{"formula": "MnRh3S4", "sg": "P-43m", "xc": "r²SCAN", "formation energy [eV/atom]": -0.43}
{"formula": "Hf3VMn8", "sg": "P3m1", "xc": "r²SCAN", "formation energy [eV/atom]": -0.14}
{"formula": "SnCuRuNb", "sg": "No. 216", "xc": "r²SCAN", "formation energy [eV/atom]": -0.15}
{"formula": "Pd₄MgSr₂P₃", "sg": "No. 115", "xc": "r²SCAN", "formation energy [eV/atom]": -0.85}
{"formula": "C₂H₈N₆NiS₂", "sg": "No. 14", "xc": "r2SCAN+rVV10", "formation energy [eV/atom]": -0.13}
{"formula": "Sn₃Pd₂Sr₃", "sg": "No. 12", "xc": "r²SCAN", "formation energy [eV/atom]": -0.74}
{"formula": "AgPd₄Sc₃", "sg": "No. 166", "xc": "r²SCAN", "formation energy [eV/atom]": -0.79}
{"formula": "In₂MnLiBr₅", "sg": "No. 36", "xc": "r2SCAN+U+rVV10", "formation energy [eV/atom]": -1.11}
{"formula": "Cu₃Pd₄Cr", "sg": "No. 123", "xc": "r²SCAN", "formation energy [eV/atom]": -0.14}
{"formula": "VNpF₆", "sg": "No. 225", "xc": "r2SCAN+U", "formation energy [eV/atom]": -3.56}
{"formula": "C₂₆H₃₀N₂NiO₄P₂S₄", "sg": "No. 2", "xc": "r2SCAN+rVV10", "formation energy [eV/atom]": -0.18}
{"formula": "Al₁₂PtLa₄", "sg": "No. 229", "xc": "r²SCAN", "formation energy [eV/atom]": -0.54}
{"formula": "Mn4NiPd5", "sg": "C2/m", "xc": "r²SCAN", "formation energy [eV/atom]": -0.42}
{"formula": "K3GaF6", "sg": "R-3", "xc": "r²SCAN", "formation energy [eV/atom]": -3.06}
{"formula": "SnSc₃Se₂", "sg": "No. 71", "xc": "r²SCAN", "formation energy [eV/atom]": -1.44}
{"formula": "FeLa₃Si₃", "sg": "No. 12", "xc": "r²SCAN", "formation energy [eV/atom]": -0.64}